Computed values

At the OFR2 level, rubidium hexafluorotantalate(V) [R-3m] (remark: doubtful) shows an electron band mass of 6.76 m₀.

According to PBEsol+SOC, CoCu7 [Fm-3m] (remark: not the ground state) has a magnetization M of 0.1 μB per atom.

At the rVV10 level, C50H48N6Se2 [P-1] shows a volume of 10 Å³ per atom.

At the TM level, LuAuSSe [C2/m] shows an electron band mass of 0.17 m₀.

According to r²SCAN, LaAgIn5 [P4/mmm] has a lattice constant a of 4.874 Å, a lattice parameter c of 7.615 Å, a ρ_calc of 7.534 g cm⁻³, an average nearest-neighbor distance ⟨dNN⟩ of 3.011 Å, a shortest bond length from Ag to its first coordination sphere of 2.885 Å and a distance from Ag to its farthest first-shell neighbor of 2.885 Å.

At the HSE06+D3(BJ) level, C8H10N2 [P2_1/c] (pressurized to 4 GPa) shows a computed direct band gap of 7.202 eV and a direction-averaged hole mass mh (harmonic mean) of 1.306 m₀.

According to HSEsol, Zr6RuIn2 [P-62m] has a volume of 21 Å³ per atom.

At the vdW-DF level, RuIr [P-3m1] (-3% isotropic strain within the (0001) plane) (remark: doubtful: the average over energy may be far from the value at the Fermi level itself, and can even change the other way) shows a near-Fermi-level density of states (DOS, window half-width ≈ 0.2 eV) of 0.984 states/eV per atom.